{"compound": "Al(CH3)Br2 adsorbed on Mo(111)", "method": "r2SCAN+rVV10//rev-vdW-DF2", "remark": "the same calculation in rev-vdW-DF2 missed its lab check on binding energies", "Gibbs adsorption energy within the harmonic approximation at 200 °C and 10 Pa [eV]": -2.82, "Gibbs adsorption energy within the harmonic approximation at 300 °C and 10 Pa [eV]": -2.54, "Gibbs adsorption energy within the harmonic approximation at 400 °C and 10 Pa [eV]": -2.26}